DFT results

## hexagonal La2O3 [P-3m1], vanadium (V, which isn't a vacancy) on La's site
DD-RSH-CAM results
remark: less sure for a partly filled d or f shell; r2SCAN misplaces the host's 4f levels; a charge may not be stable; the host's gap may be too wide; this method missed its lab check
transition level below conduction band (-3/-4): 0.23 eV

## α-quartz GeO2 [P3121], Pb on Ge's site
r²SCAN with HSE06 band edges results
remark: such peaks were too low in GaN
emission peak if radiative (hole capture at charge -2): 2.81 eV

## β-Si₃N₄(0001) with NH₂ and NH coverages of 6.0 and 6.0 nm⁻², band of the bend of NH bonded to two Si (the 2nd highest in wavenumber of 3 such; one mode per cell) at the reacting site after the step N-H* + SiMe3Cl → N-SiMe2Cl* + CH4, 1.5 nm² cell
r²SCAN+rVV10 results
remark: not checked against measurements; the product may have lower forms
infrared intensity (per cell, field normal to the surface): 0.4 km/mol

## o-hafnium dioxide [Pca2₁], Zr-for-Hf substitution paired with the O vacancy (ZrHf–VO), charge -1, spin 1/2, on the O site with 4 Hf at a mean 2.18 Å, about C1 symmetry, nucleus: Hf with 6 O at 2.04 to 2.22 Å, 3.36 Å from the atom with the most spin
DD-PBE0 on HSE06 geometries results
remark: the electron may be partly the host's own
net spin on the atom (in its Voronoi cell): 0.116 electrons

## Mg₃CdTe₄ [P-43m], K interstitial defect (Kᵢ), an ordered alloy
DD-RSH-CAM results
remark: the carriers may be the host's own; a lower state may be missing; a further charge may be stable; this method missed its lab check
only stable charge: 1 e

## perovskite SrZrO3 with 1 Sc for Zr and 1 interstitial H in 8 formula units, lowest arrangement found, stress-free, space group P1, pseudocubic axes a ≤ b ≤ c, single domain at 0 K and fixed strain
DFT-PBEsol results
remark: not checked against measurements; the cell is polar, so this may be a frozen ferroelectric's response
permittivity between fields of ±1 MV/cm (along c): 38.6
polarization induced by 1 MV/cm (along c, in the stiffer sense): 3.32 μC/cm²
energy density stored at 1 MV/cm (along c, in the stiffer sense): 1.66 J/cm³
polarization induced by 1 MV/cm (along c, in the softer sense): 3.34 μC/cm²
energy density stored at 1 MV/cm (along c, in the softer sense): 1.66 J/cm³

## hydroxylated α-Al2O3(0001), with 15.3 bridging OH per nm², reaction O-H* + (O)2Zr(NMe2)2* → (O)3Zr(NMe2)* + HNMe2 (later ligand exchange; following O-H* + Zr(NMe2)4 → O-Zr(NMe2)3* + HNMe2 and then O-H* + O-Zr(NMe2)3* → (O)2Zr(NMe2)2* + HNMe2; the grafted Zr is bonded to two O and one OH of the surface), 1.37 nm² cell
r²SCAN+rVV10 results
zero-point correction to the activation barrier: -0.09 eV
zero-point correction to the reaction energy (to the separated products): 0.03 eV

## gas-phase dissociative electron attachment e⁻ + Sc(SMe)3 → Sc(SMe)2 + SMe⁻
PBE0-D3(BJ)//ωB97X-D3(BJ) results
remark: not checked against measurements
thermochemical threshold energy at 0 K: 2.06 eV

## bare monoclinic ZrO₂(-111), reaction InMe3 → InMe2* + Me* (dissociative adsorption), 1.33 nm² cell
r²SCAN+rVV10 results
length of the new In-O bond in the product: 2.14 Å
length of the new C-Zr bond in the product: 2.27 Å

## amorphous Ga-Zn mixed oxide with a molar Ga-to-Zn ratio of 1:1, O atom (bonded to 4 Zn; 2.91 Å from the defect) at an O vacancy (charge 0; the missing O was bonded to 1 Ga and 3 Zn; nearest metals Zn at 1.6 Å, Ga at 1.6 Å, Zn at 1.8 Å, Ga at 3.0 Å and Zn at 3.0 Å)
DFT-r2SCAN results
remark: such values missed their lab check; a learned potential made the glass
quadrupole coupling C_Q of ¹⁷O: 3.11 MHz
field-gradient asymmetry η: 0.52

## 2H-aluminium nitride, Mg-for-Al substitution paired with a Zn-for-Al substitution (MgAl–ZnAl), charge 0, spin 1, about Cs symmetry, nucleus: N with 2 Al at 1.88 Å, 1 Mg at 2.06 Å and 1 Zn at 2.06 Å, with the most spin
r²SCAN on HSE06 geometries results
remark: in a test radical the isotropic part was over 25% off the all-electron value
isotropic ¹⁴N hyperfine coupling a: 16.0 MHz
axial ¹⁴N hyperfine coupling b (A∥ = a + 2b): 11.2 MHz

## hafnium zirconate (HfZrO₄) [Pc], Ta-for-Hf substitution paired with a H interstitial defect (Ta(Hf)–Hᵢ), polar orthorhombic phase, Hf and Zr in alternate (001) planes, charge -2, atom: Ta with 1 H at 1.79 Å and 6 O at 2.07 to 2.27 Å, part of the defect
PBEsol ΔSCF on r²SCAN geometries results
remark: such values missed their lab check, which had only other elements; the frozen core may make Ta's shifts 10 to 20% too large
core-level Ta 4f binding-energy shift (relative to Ta on Hf's site at charge +1): -2.29 eV

## amorphous In-Ga mixed oxide with a molar In-to-Ga ratio of 2:1, O atom (bonded to 3 In and 1 Ga; 2.84 Å from the defect) at an O vacancy holding one H (charge -1; as H on metal; the missing O was bonded to 2 In and 1 Ga; nearest metals Ga at 1.9 Å, In at 2.1 Å, In at 2.3 Å, In at 3.2 Å and Ga at 3.3 Å)
LAK on r²SCAN geometries results
remark: such values missed their lab check; a learned potential made the glass; metals trap two of the electrons, and in HSE06 such forms are almost never as stable as charge +1
quadrupole coupling C_Q of ¹⁷O: -0.97 MHz

## reaction Ni(CH2CHCH2)(Cp)* → Ni(Cp)* + CH2CHCH2* on Ni/Si-terminated NiSi(010) (axes b < a < c)
RPBE//rev-vdW-DF2 results
activation barrier from the adsorbed reactant: 0.03 eV
energy of the transition state relative to the gas-phase reactant: -0.59 eV

## single Ta adatom on 3% biaxially tensile-strained Ir(111)
RPBE results
remark: the same calculation in r2SCAN+rVV10 missed its lab check on metal adatoms
adsorption energy from the free atom (negative if bound): -7.919 eV

## Ge₄SeS₃ [P-1], Sc-for-Ge substitution (ScGe), an ordered alloy, on the 2i site with 3 S neighbours at a mean 2.44 Å
r²SCAN+rVV10 results
Bader charge of the Sc atom (defect charge +1): 1.84 e

## gas-phase dissociative electron attachment e⁻ + Se(NH2)(OtBu) → Se(NH2)⁻ + OtBu
r²SCAN-D4//ωB97X-D3(BJ) results
remark: not checked against measurements
thermochemical threshold energy at 0 K: 0.84 eV

## Y₂O₃(111) (bixbyite, hydroxylated, 3.1 bridging OH/nm²), band of the O-H stretch of OH bonded to three Y (one mode per cell) at the reacting site after the step O-H* + MoO2Cl2 → O-MoO2Cl* + HCl, 1.9 nm² cell
r²SCAN+rVV10 results
remark: not checked against measurements; the product may have lower forms
infrared intensity (per cell, field normal to the surface): 19 km/mol

## gaseous IrH(CH3O)Cl3
ωB97M-V//ωB97X-D3(BJ) results
remark: the singlet is spin-contaminated, so the true gap may be twice this; strong spin-orbit coupling is left out
energy of the singlet relative to the triplet: 18.3 kJ/mol

## OsAl [Pm-3m], vacancy-assisted Pt migration, on Al's site, paired with a vacancy of Al
RPBE on r²SCAN geometries results
remark: not checked against measurements; a lower, disordered structure isn't counted; in the lowest pair an atom of Os has filled the Al vacancy and left its own site empty
solute-vacancy binding energy (positive if they attract): 0.63 eV

## Al(CH3)2Cp adsorbed on Al-terminated D023-ZrAl3(110)
rev-vdW-DF2 results
remark: this method missed its lab check; some starts fell apart, so it may be short-lived
formation energy (against Al(CH3)2Cp(g)): -1.44 eV
formation energy (against Al(s), CH4(g) and H2(g)): 5.60 eV

## reactant complex of the gas-phase oxidative addition Rh(EtCp)(CO) + HBr → RhH(EtCp)Br(CO), singlet
ωB97X-D3(BJ) results
Br-H distance (bond that the reaction breaks): 1.43 Å
Br-H Mayer bond order (bond that the reaction breaks): 0.94
Rh-Br distance (bond that the reaction forms): 2.49 Å
Rh-Br Mayer bond order (bond that the reaction forms): 0.48
Rh-H distance (bond that the reaction forms): 3.17 Å
Rh-H Mayer bond order (bond that the reaction forms): 0.00

## amorphous In-Ga mixed oxide with a molar In-to-Ga ratio of 1:5, Ga atom (bonded to 4 O; to 5 O without the defect; 2.93 Å from the defect) at interstitial H (charge +1; as a hydroxyl; nearest metals Ga at 2.4 Å, Ga at 2.6 Å, Ga at 2.9 Å, Ga at 2.9 Å and In at 3.1 Å)
DFT-r2SCAN results
remark: not checked against measurements; a learned potential made the glass; includes a lasting rearrangement of the glass; without the cell's charged background, about 0.2 eV higher per unit of positive charge; with the core hole its sign may differ
initial-state Ga 1s binding-energy shift (relative to its element's mean in the defect-free film): -0.18 eV
initial-state Ga 1s binding-energy shift (relative to the same atom without the defect): -0.05 eV

## a-Ga₂O₃, O atom (bonded to 3 Ga; 2.68 Å from the defect) at an O vacancy holding two H (charge +2; as one H on metal and a hydroxyl; the missing O was bonded to 3 Ga; nearest metals Ga at 1.9 Å, Ga at 2.3 Å, Ga at 2.5 Å, Ga at 2.7 Å and Ga at 2.9 Å)
HSE06 on r²SCAN geometries results
remark: such values missed their lab check; a learned potential made the glass
quadrupole coupling C_Q of ¹⁷O: 5.47 MHz

## the aqueous cleavage of the Al-O bond of Al(OH)2(H2O)-OSi(OH)3 (a cluster model of a silicate of Al) by HF with H3O⁺, 3 further explicit waters, etchant at 1 mol/L, its parts already together, a path on which the metal first binds the new group
r²SCAN-D4/SMD//B3LYP-D4 results
remark: this method missed its lab check; includes the metal's uptake of water; the metal may hold too few waters; forms with a further bridge, which can be much lower, were left out
Gibbs energy of the product complex relative to the separated reactants (25 °C): -75.5 kJ/mol

## amorphous Ga-Zn oxide (Ga:Zn = 1:2), Ga atom (bonded to 5 O at 1.86 to 2.05 Å), defect-free, quenched sample 5
r²SCAN with semicore states results
remark: such values missed their lab check; a learned potential made the glass
quadrupole coupling C_Q of ⁷¹Ga: 13.4 MHz

## a shorted capacitor of polar (Pca21) ZrO2 (001) between W(110) electrodes, 8 cation planes thick, bcc W strained to fit the film, abrupt single-domain model, polarization counted from cubic fluorite, with 1/2 H added for each outermost cation at its top interface, polarized away from the top interface
TASK on r²SCAN+rVV10 geometries results
remark: the same calculation in HSE06 missed its lab check
electron barrier (interface that the polarization points away from): 1.86 eV
electron barrier (interface that the polarization points toward): 2.26 eV
hole barrier (interface that the polarization points away from): 3.26 eV
hole barrier (interface that the polarization points toward): 2.87 eV

## freestanding (100)-oriented Hf₀.₅Zr₀.₅O₂ thin film 6 cation layers thick, cut from the ferroelectric orthorhombic Pca2_1 phase, polar axis c, Hf and Zr in alternate planes, 1×2 cell, bare, doped with 2 Dy for Hf and 1 O vacancy per 51 Å² cell, dopants in the middle layers
LDA on r²SCAN+rVV10 geometries results
remark: not checked against measurements; the doped film is only metastable; includes a rearrangement of a face
solution energy (taking up bixbyite Dy2O3 and giving off monoclinic HfO2): 0.427 eV per Dy

## amorphous SiO2 with 1.4 free OH per nm², etch step (*O)2Si(OH)2 + H2O(g) + H2O(g) → (*O)Si(OH)3 + *OH + H2O(g) (H2O breaking the Si-O back bond, with a second H2O as the proton's relay; once the site has reacted with 1 H2O), at the Si that starts bonded to O at 1.61, O at 1.63, O at 1.63 and O at 1.64 Å, whose 1.61 Å bond breaks, 1.45 nm² cell
r²SCAN+rVV10 results
remark: one patch of a glass that a learned potential made; one site of one small amorphous model; the surface is metastable, as it has a lower form
length of the new Si-O bond in the product: 1.60 Å
length of the new O-H bond in the product: 0.97 Å

## the reaction Ru(cod)(CO)3* → Ru(cod)(CO)2* + CO* on Ru(0001) precovered with 7.5 O per nm², 1.59 nm² cell, cod: 1,5-cyclooctadiene
rev-vdW-DF2 results
remark: this method missed its lab check on clean surfaces' barriers; a ligand is bound by another atom than usual; the barrier may be far too high, as the path may not begin at the reactant's lowest pose
activation barrier from the adsorbed reactant: 0.44 eV

## freestanding (111)-oriented HfO₂ thin film 6 cation layers thick, cut from the ferroelectric orthorhombic Pca2_1 phase, polar axis c, with 1 × (OH⁻ added on the positive face and H⁺ added on the negative face), doped with 1 Ti for Hf per 45 Å² cell, dopants in the outermost cation layer at the polarization's negative face
r²SCAN+rVV10 results
remark: not checked against measurements; sensitive to the arrangement of H
change on doping in the vacuum-level step (polarization's positive face minus polarization's negative face): -0.11 eV

## coherent rutile TiO₂/GeO₂ multilayer with periodic (101) stacking, 3 and 1 cation planes in turn, stress-free, space group P21/c
r²SCAN+rVV10 results
remark: not checked against measurements
effective coordination number of Ge: 6
largest displacement of Ge from its ideal site: 0.00 Å
largest displacement of O from its ideal site: 0.06 Å